First-principles data

Compound; Symmetry; System; Method; (PF/τ)_max (900 K, abs(S) ≥ 100 μV/K) [×10¹⁰ W/(m K² s)]
HgZnTe2; I-42d; electrons; HSE06 + SOC; 4.9